Co2PdNi [Cmmm]
functional: DFT-PBEsol
enthalpy of formation: 0.1 eV/atom